DFT results

1. mu-Ta7Fe6: DFT (r2SCAN) cell volume per atom 15 Å^3/atom
2. TiTaRu2 in Fm-3m, no. 225, (111) surface plane: DFT (r2SCAN) γ_surf 2.6 J/m²
3. MnO in I-4m2, no. 119: hybrid DFT (HSE06) calculated minimum direct band gap 1.95 eV
4. FeB-type ThSi: DFT (PBEsol) shear modulus 41 GPa, E 109 GPa
5. LiFeAlH6 in R3, no. 146: hybrid DFT (HSE06) calculated band-gap energy 3.2 eV
6. PrMnCoSi2 in I-4m2, no. 119, (103) surface plane: DFT (r2SCAN) γ_surf 1.4 J/m²
7. Sr2Bi in I4/mmm, (100) surface: r2SCAN+rVV10 work function φ 2.8 eV
8. Ag8Se in I4/mmm: the RPA on formation and cohesion (on r2SCAN's orbitals) cohesive energy E_coh from ACFDT-RPA 2.70 eV atom⁻¹, RPA formation energy 0.00 eV atom⁻¹